DFT results

Within r²SCAN, missing O atom with H added, near the boundary of amorphous HfO₂ on amorphous SiO₂ (0.3 Å into the amorphous HfO2 from interface 1) (remark: one site in one model; a metastable level in HSE06; the same calculation in HSE06 missed its lab check) is found to have a +1/0 trap level above the valence band edge of amorphous HfO₂ of 3.88 eV.

interstitial H near the a-HfO₂/a-Al₂O₃ interface (0.8 Å into the amorphous Al2O3 from interface 2, bonded to 1 O at charge +1, bonded to 2 Hf at charge -1) was studied in TASK (remark: one site in one model; a metastable level in HSE06; the H stays a proton, with its electrons on the stack's own atoms; not converged with the cell's size; a charge may be bound only by the small cell; the same calculation in HSE06 missed its lab check), where its 0/-1 trap level above the valence band edge of amorphous HfO₂ equals 1.12 eV.

Within HSE, an O vacancy near the interface of amorphous HfO2 on amorphous In2O3 (6.5 Å into the amorphous In2O3 from interface 2, at a site bonded to 4 In) (remark: one site in one model; one charge is only metastable; the glass itself may hold the carrier; not converged with the cell's size; a lower structure may be missing; this method missed its lab check) is found to have a +2/0 trap level above the valence band edge of amorphous HfO₂ of 2.54 eV and a trap depth below the conduction band of amorphous HfO₂, +2/0 transition of 3.02 eV.